First-principles data

Compound	Symmetry	Case	Theory	Remark	Result
gas-phase dissociative electron attachment e⁻ + LaCl2(NEt2) → LaCl2 + NEt2⁻	-	-	r2SCAN-D4//ωB97X-D3(BJ)	not checked against measurements	thermodynamic energy threshold E$_{thr}$ at 0 K 2.88 eV
(0001)-oriented α-Al$_{2}$O$_{3}$ with a hydroxylated surface (15.3 bridging OH sites/nm²)	-	band of the symmetric Si-O stretch of O bonded to C and Si (the lower in wavenumber of 2 such; one mode per cell) at the reacting site after the step O-H* + SiPh(OMe)3 → O-SiPh(OMe)2* + MeOH, A$_{cell}$ = 1.4 nm²	rev-vdW-DF2	such values missed their lab check in r2SCAN+rVV10; the product may have lower forms	vibrational frequency in the harmonic approximation 656 cm^-1
TaN	Fm-3m	free-standing (110) nanofilm (thickness 1.09 nm), number of atomic layers N = 7	r²SCAN	this method missed its lab check on elements' work functions; magnetic here, unlike the bulk, perhaps spuriously	electron work function 4.24 eV
α-cristobalite SiO2(101) with 4.9 single silanols per nm²	-	reaction O-Y(MeCp)2* + H2O → O-Y(MeCp)(OH)* + MeCpH (co-reactant's ligand exchange; following O-H* + Y(MeCp)3 → O-Y(MeCp)2* + MeCpH; the grafted Y is bonded to one O and one OH of the surface), 1.63 nm² cell	HSE06-D3(BJ)//r2SCAN+rVV10 with a ωB97M-V cluster correction	not checked against measurements; includes a rearrangement of the surface	reactant adsorption energy (negative if bound) -0.99 eV
zinc-blende GaAs	F-43m	O on As's site next to Si on Ga's site, charge 0, Cs symmetry, local vibrational mode: the 4th highest of 4	r²SCAN	-	angle between ⟨111⟩ and the displacement of the defect Si atom 6 °
adsorption system of XeF$_{2}$ on hydroxylated In$_{2}$O$_{3}$(111) (bixbyite), 3.4 bridging OH nm^-2	-	coverage 0.56 per nm², reacted: split into Xe (unbound) and 2 × F (on In), 2 Xe-F bonds opened	RPBE-D3//r2SCAN+rVV10	not checked against measurements; other products may be lower	reactive adsorption energy from the gas (negative if exothermic) -1.27 eV
Ge vacancy close to the interface of a Si$_{0.5}$Ge$_{0.5}$ epilayer pseudomorphically strained to Si(001)	-	interface 1, 7.7 Å on the Si$_{0.5}$Ge$_{0.5}$ side, 3 Ge + 1 Si coordination at the site, E$_{F}$ = E$_{V}$ of Si$_{0.5}$Ge$_{0.5}$, vs. Ge	HSE06	one site in one model; a nearby site is lower; a lower state of another sort isn't counted; not checked against measurements	ΔH$_{f}$ (q = 0) 2.95 eV; ΔH$_{f}$ (q = -1) 3.24 eV
the aqueous cleavage of the Si-O bond of Si(OH)3-OSi(CH3)3 (a cluster model of a silylated oxide or low-k film) by OH⁻	-	3 further explicit waters, etchant at 1 mol/L, associative path	LC-ωPBE-D3(BJ)/SMD//B3LYP-D4	this method missed its lab check; the change with temperature is unreliable	decadic logarithm of the Eyring–Polanyi rate per bond in s⁻¹ at 80 °C with etchant at 1 mol dm⁻³ 3.5
amorphous ternary oxide containing indium and gallium in a mole ratio of 1 to 5	-	O atom (bonded to 1 In and 2 Ga; 3.23 Å from the defect) at an O vacancy (charge 0; the missing O was bonded to 3 Ga; nearest metals Ga at 1.5 Å, Ga at 1.8 Å, Ga at 2.4 Å, Ga at 2.9 Å and In at 3.6 Å)	HSE06 on r2SCAN geometries	such values missed their lab check; a learned potential made the glass	¹⁷O quadrupole coupling constant (C_Q) 4.77 MHz
the reaction MoCp(CO)2(NO)* + O* → MoCp(CO)(NO)* + CO2* on Mo(110) precovered with 11.4 O per nm²	-	1.75 nm² cell	RPBE//rev-vdW-DF2	the layer rearranges into a higher form than its reference, and a lower one may exist; the layer rearranges into a lower form than its reference; the layer has a lower arrangement that the search missed	activation barrier with respect to the separately adsorbed reactants 1.60 eV
the reaction SiH4* → SiH3* + H* on Si-terminated PtSi(011) (axes b < a < c) precovered with 5.7 F per nm²	-	1.58 nm² cell	harmonic transition-state theory on optB88-vdW//rev-vdW-DF2	the same calculation in rev-vdW-DF2 missed its lab check on clean surfaces' barriers; the layer has a lower arrangement that the search missed; the surface itself rearranges; counts from the reactant's rearranged layer; any barrier to entering the layer is left out	log10 of the unblocked reaction probability per gas-surface encounter at 300 °C (no blocking by the layer) -5.5
wurtzite GaN	P63mc	Al on Ga's site next to Mn on Ga's site, charge +1, spin 3/2, about C1 symmetry, nucleus: Ga with 4 N at 1.93 to 2.00 Å, 3.19 Å from the atom with the most spin	DD-PBE0 on HSE06 geometries	-	C$_{Q}$(⁶⁹Ga) 16.5 MHz; net unpaired spin inside the atomic Voronoi polyhedron 0.009 electrons
amorphous In-Ga-Zn oxide (In:Ga:Zn = 2:1:3)	-	In atom (bonded to 5 O and 1 H; to 6 O without the defect; 2.03 Å from the defect) at an O vacancy holding two H (charge +2; as one H on metal and a hydroxyl; the missing O was bonded to 3 In and 1 Zn; nearest metals In at 2.1 Å, In at 2.1 Å, Zn at 2.5 Å, In at 2.6 Å and Zn at 3.2 Å)	r²SCAN	such values missed their lab check, which had only other elements; a learned potential made the glass	QCC C_Q for In-115 76 MHz; asymmetry parameter η of the electric field gradient tensor 0.79
reaction Hf(N(CH3)2)3(NH3)(Cp)* → Hf(N(CH3)2)2(NH3)(Cp)* + N(CH3)2* on Hf/N-terminated HfN(100)	-	-	rev-vdW-DF2	-	transition-state Hf–N bond length for the bond being broken 3.86 Å; magnitude of the TS imaginary frequency with the slab atoms held fixed 131 cm^-1; net adsorbate charge at the transition state from Bader analysis -1.18 e; zero-point vibrational energy correction to the forward reaction barrier -0.16 eV
amorphous Al2O3 on amorphous InGaZnO4	-	Al atom (bonded to 4 O at 1.76 to 1.86 Å and 1 F at 1.91 Å; bonded to the added F; 0.2 Å into the amorphous InGaZnO4 from the interface) at an O vacancy with added F (charge +1; 0.7 Å into the amorphous Al2O3 from the interface) in a stack	r2SCAN ΔSCF on HSE06 geometries	atoms' shifts narrowly missed their lab check; one small model of the interface; includes a wider rearrangement of the stack; the frozen core made Al's shifts 12% off in test molecules; the band offset between the layers probably has the wrong sign	Al 2p core-level shift with respect to the mean binding energy in the interior of a-Al$_{2}$O$_{3}$ without the defect 0.05 eV
LaLuO$_{3}$ perovskite	-	(111)-oriented film under -2% biaxial strain, space group P21/c, pseudocubic setting with a ≤ b ≤ c	LDA	the same calculation in r2SCAN+rVV10 missed its lab check; r2SCAN+rVV10 missed a lab check of how strain shifts anatase's soft mode	soft-mode frequency along the a axis 93 cm^-1; polar soft-mode frequency ω$_{SM}$ along b 139 cm^-1; soft-mode frequency ω$_{s}$ in the c direction 139 cm^-1; relative weight of the soft mode in the phonon part of the permittivity (E ∥ a) 0.29; fractional soft-mode contribution to ε$_{ion}$ along b 0.18; soft-mode fraction of the ionic dielectric tensor component ε$_{ion}$,cc 0.18
bare InAs(110)	-	reaction H2O(g) → OH* + H* (dissociative adsorption; OH goes to the In atom and H to the As atom) at two bonded surface atoms (bare In and bare As), lateral cell area of 1.57 nm²	r2SCAN+rVV10	-	O–In distance for the bond formed in the reaction, in the product 2.01 Å; H–As distance for the bond formed in the reaction, in the product 1.52 Å
single Mn adatom on Au(111) with both in-plane lattice constants reduced by 3%	-	-	PBEsol	not checked against measurements; the adatom is metastable, as it's lower once it enters or rearranges the surface	hopping diffusion barrier E$_{hop}$ along the lowest-barrier direction 0.064 eV
DMAS on bare GaP(110)	-	associative (non-dissociative) adsorption at 0.80 nm⁻²	RPBE-D3//r2SCAN+rVV10	the same calculation in r2SCAN+rVV10 missed its lab check	ΔE$_{ads}$ (negative means binding) -0.72 eV
TiN(111)/o-Hf$_{0.5}$Zr$_{0.5}$O$_{2}$/TiN(111) capacitor	-	O atom (bonded to 2 Hf at 2.12 to 2.20 Å and 2 Zr at 2.18 to 2.31 Å; 3.3 Å from the defect's centre; 3.6 Å into the orthorhombic Hf0.5Zr0.5O2 from the electrode's outer plane that the polarization points towards) at interstitial F (1.1 Å outside the electrode's outer plane that the polarization points towards) in a stack	r²SCAN	one small model of the interface; the stack's own moments are left out	ground-state QTAIM charge of O -1.36 e
wurtzite ZnO	P63mc	Au on Zn's site, net spin 0 μB at charge +1 and 1 μB at charge 0	r²SCAN	one vibration describes it poorly; from an extrapolated curve; such values missed their lab check	Huang–Rhys factor on the q = +1 potential energy surface, starting from the q = 0 structure 11; Huang–Rhys factor on the q = 0 potential energy surface, starting from the q = +1 structure 43
adsorption system of AsH$_{3}$ on hydroxylated Y$_{2}$O$_{3}$(111) (bixbyite), 3.1 bridging OH nm^-2	-	associative (non-dissociative) adsorption at 0.52 nm⁻²	r2SCAN+rVV10	not checked against measurements	ΔE$_{ads}$ (negative means binding) -0.46 eV
silicon-doped, cation-deficient Zn$_{0.67}$Mg$_{0.33}$O, hexagonal BN-like polymorph with planarity enforced, 2.08% dopant and 2.08% compensating vacancies on cation sites	-	no applied stress, one SQS realization with cell contents Zn$_{30}$Mg$_{16}$SiO$_{48}$	r²SCAN	not checked against measurements	lattice parameter a 3.450 Å; c 4.326 Å
OH-terminated amorphous InGaZnO$_{4}$ (6.9 OH nm⁻²)	-	band of the O-H stretch of OH bonded to two Ga (one mode per cell) at the reacting site after the step O-GaMe2* + H2O → O-GaMe(OH)* + CH4 (earlier: GaMe3 binds at O-H and loses Me as CH4), A$_{cell}$ = 1.2 nm²	r2SCAN+rVV10	such values missed their lab check in r2SCAN+rVV10; one small patch, and a learned potential made the glass; the product may have lower forms	vibrational frequency in the harmonic approximation 3814 cm^-1; anharmonicity-corrected wavenumber (Morse model) 3627 cm^-1; vibrational wavenumber in the harmonic approximation with hydrogen exchanged for deuterium 2777 cm^-1